{"compound": "ZnO in the P63mc structure containing 5.9×10²⁰ bismuth impurities per cubic centimeter on 1.39% of the zinc lattice positions", "system": "periodic array of neutral dopants, at the undoped r2SCAN lattice, no spin-orbit coupling", "method": "LAK on r²SCAN geometries", "remark": "not checked against measurements", "penetration of the Fermi level into the conduction band of the impurity-free host with as many electrons in a uniform positive background [eV]": 0.836}
{"compound": "Ta-doped In2O3 (Ia-3, 4.8×10²⁰ cm⁻³, 1.56% of In sites substituted)", "system": "periodic array of neutral dopants, site beside 6 O, at the undoped r2SCAN lattice, site symmetry 2, no spin-orbit coupling", "method": "LAK on r²SCAN geometries", "remark": "not checked against measurements; another form is close in energy, and other methods may prefer it", "penetration of the Fermi level into the conduction band [eV]": 1.152}
{"compound": "InGaZnO4:Nb (R3m) at a doping concentration of 4.9×10²⁰ cm⁻³ (4% of Ga replaced)", "system": "crystal with Ga and Zn in separate layers, periodic array of neutral dopants, at the undoped r2SCAN lattice, site symmetry m, no spin-orbit coupling", "method": "r2SCAN", "remark": "not checked against measurements; the Fermi level is uncertain", "penetration of the Fermi level into the conduction band [eV]": 1.111}
{"compound": "GaP (space group F-43m) doped with 3.9×10²⁰ cm⁻³ S occupying 1.56% of the P sublattice", "system": "periodic array of neutral dopants, at the undoped r2SCAN lattice, no spin-orbit coupling", "method": "TASK on r²SCAN geometries", "remark": "not checked against measurements; the sampled k-points may miss some valleys", "penetration of the Fermi level into the conduction band of the impurity-free host with as many electrons in a uniform positive background [eV]": 0.147}